Computed values

Calculations on the reaction cyclo[CCCH2CHCCCHCH]* → CCH2CHCCCHCHC* on Ir(100) with RPBE//rev-vdW-DF2 (remark: not checked against measurements) yield a reaction energy (each species adsorbed separately) of -0.77 eV. Calculations on F₂ on hydroxylated β-Ga₂O₃(010) with 5.8 μ1-OH and 5.8 bridging OH per nm² (0.73 intact molecules per nm²) with HSE06-D3//r²SCAN+rVV10 (remark: not checked against measurements; partly dissociated, with a bond stretched by over 18%; at best metastable, as a reacted form is lower in r2SCAN+rVV10) yield an adsorption energy (negative if bound) of 0.09 eV.